Calculated properties

1T-HfS2 in P-3m1, P interstitial, best-case growth conditions for incorporation, μ_P = 0 eV with the elemental standard state as zero; r²SCAN+rVV10 with HSE06 band edges (remark: a lower state may be missing; the guest may have taken a host atom's site; not checked against measurements); formation energy at the VBM for charge state +3: -1.58 eV; E_form (EF at midgap): 1.20 eV
dissociation of adsorbed cyclo[C(CH2CH3)(SiI)CHCHCHCH] into cyclo[C(CH2CH3)(Si)CHCHCHCH]* and I* on Ni/Si-terminated NiSi(111); r²SCAN+rVV10//rev-vdW-DF2 (remark: not checked against measurements); reaction energy at infinite separation of the adsorbed species: -0.71 eV
amorphous indium zinc oxide with an atomic In:Zn ratio of 1:3, Zn atom (bonded to 3 O; to 4 O without the defect; 1.54 Å from the defect) at an O vacancy (charge 0; the missing O was bonded to 4 Zn; nearest metals Zn at 1.5 Å, Zn at 1.9 Å, Zn at 2.2 Å, Zn at 2.3 Å and Zn at 3.3 Å); r2SCAN (remark: not checked against measurements; a learned potential made the glass; includes a lasting rearrangement of the glass; with the core hole its sign may differ); initial-state contribution to the Zn 1s binding energy shift from the average over Zn atoms in the defect-free film: 0.57 eV; initial-state Zn 1s core-level binding energy shift relative to the same atom in the defect-free structure: 0.95 eV
hydroxylated anatase TiO2(001), with 4.7 terminal OH per nm², N atom (in C5H16NSi, which has no bond to the surface; bonded to H, 2 C and Si; donating an H bond to O) of reacted SiMe3(NMe2) (turned into C5H16NSi (with H from the slab, with no bond to the surface)), coverage 0.78 per nm²; PBEsol ΔSCF on r²SCAN+rVV10 geometries (remark: not checked against measurements; the real surface's full reconstruction is left out; other products may be lower); shift in nitrogen 1s binding energy from its value for N bonded to 2 C and one Si in N,N-dimethyltrimethylsilylamine vapour: 2.75 eV
melt-quenched amorphous InGaZnO4 (quench rate 3 K/ps), Zn atom (bonded to 4 O; 2.39 Å from the defect) at interstitial H (charge -1; as a hydroxyl; nearest metals Ga at 2.4 Å, In at 2.4 Å, Zn at 2.4 Å, In at 2.7 Å and Ga at 3.4 Å); r2SCAN (remark: such values missed their lab check; a learned potential made the glass; metals trap two of the electrons, and in HSE06 such forms are almost never as stable as charge +1; includes a lasting rearrangement of the glass); nuclear quadrupole coupling constant C_Q of ⁶⁷Zn: 22.8 MHz; electric field gradient asymmetry parameter: 0.16
MgOs3B4 in Cmcm, r2SCAN structure, axes a < c < b; r²SCAN+SOC; ballistic conductance per unit area across the (111) plane: 0.439 ×10¹⁵ S/m²
H loss from CH3CHCH2* to give CH3CHCH* and H* on the N-terminated (10-11) facet of epsilon-TaN; optB88-vdW//rev-vdW-DF2 (remark: not checked against measurements); reaction energy at infinite separation of the adsorbed species: -0.50 eV
BI* → B* + I* on Cu(111); optB88-vdW//rev-vdW-DF2 (remark: the same calculation in rev-vdW-DF2 missed its lab check); Ea from the adsorbed reactant: 0.72 eV
a free-standing (110) film of 8 cation layers cut from polar orthorhombic (Pca21) Hf0.5Zr0.5O2, polar axis c, Hf and Zr in alternate planes, at -3% biaxial strain, bare; r²SCAN on r²SCAN+rVV10 geometries (remark: not checked against measurements; it may have no barrier to the lower form; only metastable); specific surface energy (mean of both faces, relative to the equally strained crystal): 1.89 J m-2; energy relative to the unstrained bulk monoclinic (P21/c) phase: 669.0 meV per cation; vacuum-level difference ΔE_vac between the two sides (absolute value): 0.01 eV
tungsten–rhenium neutral-atom pair in isolation, b = 0 trajectory on the lowest electronic state found, as a function of relative translational energy; scalar-relativistic r²SCAN (remark: not checked against measurements; lacks spin-orbit coupling, which matters here); internuclear separation at closest approach for E = 1 eV: 1.698 Å; internuclear separation at closest approach for E = 3 eV: 1.653 Å; internuclear separation at closest approach for E = 10 eV: 1.549 Å; internuclear separation at closest approach for E = 30 eV: 1.399 Å; internuclear separation at closest approach for E = 100 eV: 1.189 Å
gas-phase dissociative ionization e⁻ + ZrMeCl → ZrMe + Cl⁺ + 2 e⁻; B2GP-PLYP-D3(BJ)//ωB97X-D3(BJ) (remark: not checked against measurements; a ground state's spin is unsure; spin-contaminated); thermodynamic threshold energy at 0 K: 18.14 eV
*AlBr2 → *AlBr + *Br over W(110); r²SCAN+rVV10//rev-vdW-DF2 (remark: the same calculation in rev-vdW-DF2 missed its lab check; a bond is so stretched that an adsorbate may be little more than its pieces; the barrier may be far too high, as the path may not begin at the reactant's lowest pose; the path may not begin at the reactant's pose; the saddle is mainly another motion than the bond's breaking); Ea from the adsorbed reactant: 0.50 eV
TiCl4 adsorbed on hydroxylated α-Al2O3(0001), with 15.3 bridging OH per nm², coverage 0.73 per nm², intact; RPA+rSE@PBEsol//r²SCAN+rVV10 (remark: not checked against measurements); Ead (negative values indicate attraction to the surface): -1.58 eV
the reaction CCHCO* → CHC* + CO* on Ru(0001); RPBE//rev-vdW-DF2; Ea from the adsorbed reactant: 0.89 eV
a-InGaZnO (In:Ga:Zn = 4:2:3), O atom (bonded to 1 Ga and 2 Zn; 3.33 Å from the defect) at an O vacancy holding two H (charge 0; as two H on metals; the missing O was bonded to 3 In; nearest metals In at 1.9 Å, In at 2.2 Å, In at 2.3 Å, Zn at 2.9 Å and Zn at 3.2 Å); LAK on r²SCAN geometries (remark: such values missed their lab check; a learned potential made the glass; the sign means little, as η is near 1); C_Q(¹⁷O): 3.85 MHz
aqueous [Sn(HPO4)(OH)4(H2O)]²⁻ ion, octahedral, singlet, ligand bound by 1 phosphoryl O, protonated at phosphoryl O; ligand, in any protonation state: phosphate; ωB97M-V/SMD//B3LYP-D4 with no outer waters; highest occupied molecular orbital (HOMO) energy: -9.813 eV; energy of the lowest unoccupied molecular orbital (which may be diffuse): 0.501 eV; Gibbs energy of solvation in a continuum solvent: -854.7 kJ/mol; dipole moment in the center-of-mass frame: 15.40 D